* full-Heusler TaFe₂Al, +2.4% biaxial strain parallel to (110), zero out-of-plane strain: DFT-r2SCAN strain-induced change in total energy 24.52 meV/atom, average in-plane stress (σxx + σyy)/2 (tensile > 0) 12.41 GPa
* InAu₂Bi [Pm, monoclinic], external pressure of 2 GPa: DFT-PBEsol cell parameter a 3.962 Å, unit-cell parameter b 4.113 Å, unit-cell parameter c 5.688 Å, crystal density 13.64 g/cc, nearest-neighbor distance averaged over all atoms 2.840 Å, shortest Au nearest-neighbour distance 2.831 Å